DFT results

Calculations on Cd₃PBr₂Cl (#6) with TASK yield a conduction-band effective mass of 0.30 m_0.
With r2SCAN meta-GGA, we obtain for MgCdSn₂P₂As₂ (#1) a conduction-band effective mass of 0.08 m_0.